IrPdSi2 in Pmc2_1; DFT-PBE; density of states N(E) averaged over approximately EF ± 0.2 eV: 0.218 states/eV per atom
Mn4GaAlC4 in C2/m; DFT-PBE (remark: not the ground state); density of states N(E) averaged over approximately EF ± 0.2 eV: 0.663 states/eV per atom; near-EF spin polarization: -48.16 %; maximum site-projected spin moment: 2.322 μ_B
WC-type MoP, -1% isotropic strain within the (0001) plane; revPBE; density of states N(E) averaged over approximately EF ± 0.2 eV: 0.391 states/eV per atom; average electron speed at the Fermi level: 6.178 10⁵ m/s; E_strain: 3.231 meV atom⁻¹; mean biaxial stress (tension positive): -3.609 GPa
NbSiC2 in P3m1; DFT (LDA); density of states N(E) averaged over approximately EF ± 0.2 eV: 0.391 states/eV per atom